| Formula | Space group | Case | Functional | Remark | Result | expt. |
|---|---|---|---|---|---|---|
| RuNiCu2Al4 | Cmmm | Pd substituting for Cu, 25% Pd | GGA-PBE | - | lattice constant a 5.816 Å; lattice constant b 8.556 Å; lattice constant c 4.250 Å; mean distance from the doped site to its 14 nearest neighbours 2.759 Å; change in volume per atom 1.237 % | - |
| monoclinic MoTaS4 | Pm | - | r2SCAN+rVV10 | - | density of states within about 0.2 eV of the Fermi level 0.402 states/eV per atom | - |
| MgZn3SnSiO8 | R3m | - | r2SCAN+D3(BJ)-ATM | - | static permittivity 13 | - |
| NiPtGe2 | - | (010) surface slab, about 11 Å thick (on the ordered crystal's own axes), with Al for the outermost Ge | r2SCAN+SOC | - | work function 4.4 eV | - |
| InAlAsSb | R3m | neutral H interstitial, 28-atom cell | GGA-PBE | - | density of states within about 0.4 eV of the Fermi level 0.391 states/eV per atom | - |
| trigonal PtSSe | P-3m1 | P replacing S, 1 in 8 | PBE+D3(BJ) | doubtful: the average over energy may be far from the value at the Fermi level itself, and can even change the other way | density of states within about 0.4 eV of the Fermi level 0.202 states/eV per atom | - |
| MgF2 | Pa-3 | (001) surface, 7.5 Å film | GGA-PBEsol | - | electron affinity 2.8 eV | - |
| trigonal Ga5AlN6 | P31m | - | GGA-PBE | - | volume 12 Å³ per atom | - |
| hexagonal Al6YLa | P-6m2 | (11-20) face, 9.6 Å film | r²SCAN | - | density of states within about 0.2 eV of the Fermi level 0.517 states/eV per atom | - |
| tetragonal SnCuO2 | P4mm | - | PBE+D3(BJ) | - | energy of formation -0.8 eV per atom | - |
| hexagonal MoWO4 | P-6m2 | Bi replacing W, 1 in 4 | PBE+D3(BJ) | - | calculated gap between filled and empty levels 0.000 eV | - |
| rhombohedral TaScC2 | R-3m | neutral O at an interstitial site, 28-atom cell | GGA-PBEsol | - | density of states within about 0.4 eV of the Fermi level 0.191 states/eV per atom | - |
| tetragonal AlCuPt2 | P4/mmm | Ge replacing Al, 1 in 8 | GGA-PBE | - | density of states within about 0.4 eV of the Fermi level 0.202 states/eV per atom | - |
| monoclinic Al6NbTi | C2/m | neutral Al vacancy (next to 8 Al, 1 Nb and 3 Ti), 24-atom cell | LDA | - | density of states within about 0.4 eV of the Fermi level 0.501 states/eV per atom | - |
| monoclinic PdLaKO3 | C2/m | (100) face, 6.5 Å film | PBE0@PBE | - | calculated smallest direct gap 3.037 eV | - |
| wurtzite MgSe | P63mc | (11-20) face, 10.5 Å film | GGA-PBEsol | - | surface energy 0.5 J/m² | - |
| chalcopyrite InCuSe2 | - | (110) face, 8.2 Å film | PBE+D3 | doubtful: it includes the strain energy of another functional's geometry | surface energy 0.6 J/m² | - |
| hexagonal Pt10SrBa | P6/mmm | - | rSCAN | - | density of states within about 0.4 eV of the Fermi level 0.673 states/eV per atom; energy of mixing from BaPt5 and SrPt5 in the P6/mmm structure 4.167 meV/atom | - |
| 21R-SiC | R3m | N replacing C (site 7 of 7), 14.3% N | r2SCAN+D3(BJ) | - | calculated widest gap near the Fermi level 1.072 eV; calculated gap between filled and empty levels 0.000 eV | undoped SiC (21R, R3m): band gap 2.86 eV (4.2 K, indirect, exciton gap (exciton binding energy not added)) |
| hexagonal AuLi2P | P63/mmc | - | GGA-PBE | - | volume 16 Å³ per atom | - |
| monoclinic Pd3NiGeSi3 | Pm | - | PET-OMat-S (machine-learned potential) | - | energy of formation -0.5 eV per atom | - |
| rhombohedral NiCo | R-3m | (10-10) face, 4.9 Å film | GGA-PBEsol | - | work function 4.8 eV | - |
| monoclinic InLiBr2I2 | P2/m | - | PBE+D3(BJ) | - | lattice constant a 6.649 Å; lattice constant b 4.085 Å; lattice constant c 6.862 Å | - |
| tetragonal In2NiCo | P4/mmm | (110) face, 6.6 Å film | r²SCAN | - | density of states within about 0.2 eV of the Fermi level 0.807 states/eV per atom; spin polarisation near the Fermi level -29.11 %; largest spin moment on one atom 1.413 μB | - |